HSE06 hybrid DFT gives Ir2InAl (P4/mmm) a frequency of the lowest Γ-point optical mode (negative values denote imaginary frequencies) of 84.49 cm⁻¹.
PET-OMAD-S (machine-learned potential) gives HfPtSi (Imm2) a frequency of the lowest Γ-point optical mode (negative values denote imaginary frequencies) of 93.84 cm⁻¹.
HSE06 hybrid DFT predicts that ScTaAl$_4$ (No. 216) has a frequency of the lowest Γ-point optical mode (negative values denote imaginary frequencies) of 136.7 cm⁻¹.
GFN1-xTB (tight binding) gives Ag9Pt (P4/mmm) a frequency of the lowest Γ-point optical mode (negative values denote imaginary frequencies) of 25.66 cm⁻¹.
PET-OMAD-S (machine-learned potential) gives SbTeSe (No. 12) a frequency of the lowest Γ-point optical mode (negative values denote imaginary frequencies) of 45.52 cm⁻¹.
DFT-LDA gives CuSnBi (No. 216) a frequency of the lowest Γ-point optical mode (negative values denote imaginary frequencies) of 85.65 cm⁻¹.
GFN1-xTB (tight binding) gives Si$_2$CGe (No. 42) (under uniaxial strain of -0.8% in the [001] direction) a frequency of the lowest Γ-point optical mode (negative values denote imaginary frequencies) of 132.5 cm⁻¹.
r2SCAN meta-GGA gives BaZrO$_3$ (BZO) (No. 20) (in the BaTiO$_3$ lattice) a frequency of the lowest Γ-point optical mode (negative values denote imaginary frequencies) of -102.3 cm⁻¹, an average high-frequency dielectric constant of 4.463 and a n$_∞$ (orientational average) of 2.113. Measurements on unstrained BaZrO3 (Pm-3m) find an electronic permittivity of 4.
PET-OMAD-S (machine-learned potential) predicts that CdHgZn$_3$S$_5$ (No. 44) has a frequency of the lowest Γ-point optical mode (negative values denote imaginary frequencies) of 31.65 cm⁻¹, a direction-averaged lattice contribution to the thermal conductivity at 300 K of 3.749 W/(m·K) and a lattice thermal conductivity (κ$_{xx}$ + κ$_{yy}$ + κ$_{zz}$)/3 at 300 K with one isotope per element of 3.891 W/(m·K).
MACE-MPA-0 (machine-learned potential) gives YNiAs (No. 194) a frequency of the lowest Γ-point optical mode (negative values denote imaginary frequencies) of 85.39 cm⁻¹.
HSE06 hybrid DFT gives Zn$_2$GeO$_4$ (zinc germanate) (No. 74) (in the Zn$_2$ZrO$_4$ lattice) a frequency of the lowest Γ-point optical mode (negative values denote imaginary frequencies) of -51.58 cm⁻¹.
rev-vdW-DF2 gives HfSnTe4 (C2/m) a frequency of the lowest Γ-point optical mode (negative values denote imaginary frequencies) of 36.77 cm⁻¹.